First-principles data

Compound  Space group  System  Theory  Remark  Result
α-cristobalite SiO2(101) with 4.9 single silanols per nm²  -  Mg atom (bonded to 4 N, and to O of the surface) of intact adsorbed bis(N,N'-diisopropylacetamidinato)magnesium, coverage 0.61 per nm²  r2SCAN on r2SCAN+rVV10 geometries  at best metastable, as a reacted form is lower  Bader charge on Mg in the ground state 1.67 e; Bader atomic charge q(Mg) in the core-hole final state, hole charge counted 2.21 e; adsorbate Bader electron gain in the core-hole state (overstates charge transfer) 0.10
baddeleyite-type HfO2  -  Cu(i)-Mg(Hf) complex, charge -3, atom: Mg with 7 O at 2.08 to 2.55 Å and 1 Cu at 2.53 Å, part of the defect  r2SCAN  -  ground-state Bader charge of Mg 1.70 e
4H-SiC  P63mc  Mg on Si's site next to S on C's site, 4H polytype, charge 0, on the Si site with 4 C at 1.88 to 1.89 Å and the C site with 4 Si at 1.89 Å, atom: Mg with 4 C at 2.03 to 2.60 Å and 1 S at 2.34 Å, part of the defect  r2SCAN  -  ground-state Bader charge of Mg 1.56 e